{"formula": "rhombohedral PbCd5Te5S", "sg": "R3, No. 146", "xc": "hybrid DFT (HSE06)", "remark": "doubtful: it includes the strain energy of another functional's geometry", "energy relative to the composition-weighted average of PbCd5S6 and PbCd5Te6 in their R3 forms [meV atom⁻¹]": 17.39}